DFT-LDA predicts that TiPtS2Se2 (space group P-3m1) (+2% biaxial strain in the (0001) plane) (remark: doubtful) has an electronic DOS in a window of about ±0.2 eV centered on the Fermi energy of 0.316 states/eV per atom.